First-principles data

At the ωB97X-D3(BJ) level, the transition state of the gas-phase oxidative addition Cu(acac) + H2O → CuH(acac)(OH) (singlet path; acac: acetylacetonate) shows a length of the O-H bond being cleaved of 1.69 Å, a MBO of the breaking O–H bond of 0.21, a forming Cu–O bond length of 1.80 Å, a forming-bond Cu-O Mayer BO of 0.89, a forming Cu–H bond length of 1.42 Å and a forming-bond Cu-H Mayer BO of 0.70.